substitutional Cu on the Mo site in freestanding 2H-MoS2 monolayer | rev-vdW-DF2 (remark: not checked against measurements) | ΔEf(q = 0) with μ_Cu from fcc Cu and μ_Mo from bcc Mo 6.11 eV
substitutional Ag on the Se site in freestanding 2H-WSe2 monolayer | rev-vdW-DF2 (remark: not checked against measurements) | formation energy when neutral (from fcc Ag and solid Se) 3.34 eV